First-principles data

formula & case & method & remark & NQCC C_Q for Ga-71 [MHz] \\
\hline
amorphous InGaZnO$_{4}$ generated with a cooling rate of 3 K/ps & Ga atom (bonded to 5 O; 3.71 Å from the defect) at interstitial H (charge -1; as H on metal; nearest metals Zn at 1.6 Å, In at 1.8 Å, In at 3.4 Å, In at 3.4 Å and Zn at 3.4 Å) & HSE06 on r2SCAN geometries & such values missed their lab check; a learned potential made the glass; usually not the lowest form at this charge; includes a lasting rearrangement of the glass & -17.4 \\